We ran r2SCAN+rVV10 on FrYbMnSe3 [Cmcm] and found that its electric field gradient V_zz at Fr is 16.2 ×10²¹ V/m², its EFG asymmetry parameter η at the Fr site is 0.27, its electric field gradient V_zz at Mn is -4.21 ×10²¹ V/m², its EFG asymmetry parameter η at the Mn site is 0.13, its magnitude of the Mn quadrupole coupling constant is 33.6 MHz and its highest NQR transition frequency for Mn is 10.0 MHz.

We ran DFT-r2SCAN on LaOsSi3 [I4mm] and found that its electric field gradient V_zz at La is 2.47 ×10²¹ V/m², its EFG asymmetry parameter η at the La site is 0.00, its magnitude of the La quadrupole coupling constant is 12.3 MHz and its highest NQR transition frequency for La is 2.64 MHz.

When C6H10NO5P [P-1] is calculated with r2SCAN+rVV10, the electric field gradient V_zz at P is -3.19 ×10²¹ V/m², the EFG asymmetry parameter η at the P site is 0.61, the electric field gradient V_zz at N is 2.29 ×10²¹ V/m², the EFG asymmetry parameter η at the N site is 0.10, the magnitude of the N quadrupole coupling constant is 1.13 MHz and the highest NQR transition frequency for N is 0.878 MHz.

When BaSn(IO3)6 [R3] is calculated with DFT-r2SCAN, the electric field gradient V_zz at Ba is 6.75 ×10²¹ V/m², the EFG asymmetry parameter η at the Ba site is 0.00, the magnitude of the Ba quadrupole coupling constant is 38.5 MHz, the highest NQR transition frequency for Ba is 19.3 MHz, the electric field gradient V_zz at Sn is -0.25 ×10²¹ V/m² and the EFG asymmetry parameter η at the Sn site is 0.00.